Computed values

crystal  symmetry  case  method  volume [Å³ per atom]
Ta4AlW5  P4/mmm  -0.5% (001) biaxial strain  EAM (force field)  16.7
HfZrCo2Zn  C2  -  PET-OMat-S (machine-learned potential)  15.7
Mo4Ir3Pt  Fmm2  -  SevenNet-l3i5 (machine-learned potential)  15.1
Mn2OsC6As6  P-31m  -  SevenNet-l3i5 (machine-learned potential)  22.0